First-principles data

With GGA-PBEsol, we obtain for MgCd5Se3Te3 (No. 156) (+1% uniaxial strain along [0001], other dimensions held) a theoretical E_gap of 0.26 eV. With r²SCAN, we obtain for SnSi3O8 (P2/m) (P2/m order) a theoretical E_gap of 3.92 eV. Calculations on CuGaS2 (No. 123) (-0.8% uniaxial strain along [001]) with DFT-LDA yield a D(E) averaged from about 0.2 eV below to about 0.2 eV above E_F of 0.350 states/eV per atom, a mean magnitude of the group velocity on the Fermi surface of 7.340 10⁵ m/s, a ΔE vs. the undeformed cell of 0.632 meV/atom and a uniaxial stress (+ tensile, − compressive) of -1.713 GPa. Calculations on rhombohedral BaTiO3 (-1.5% uniaxial strain along [0001]) with PET-OMat-S (machine-learned potential) yield a ΔE vs. the undeformed cell of 1.920 meV/atom and a uniaxial stress (+ tensile, − compressive) of -3.070 GPa.